DFT results

Task: estimate the r2SCAN on HSE06 geometries result for K incorporated on the Al sublattice in wurtzite AlN (P6_3mc, #186) (charge +1, spin 3/2, about C3v symmetry, nucleus: N with 3 Al at 1.82 to 1.83 Å and 1 K at 2.39 Å, 3.78 Å from the atom with the most spin) (remark: a state with opposed spins is lower; the ground state is unsure; in a test radical the isotropic part was over 25% off the all-electron value).
Answer: ¹⁴N isotropic hyperfine coupling constant 1.65 MHz and dipolar hyperfine coupling T of ¹⁴N (A∥ = A_iso + 2T) 1.70 MHz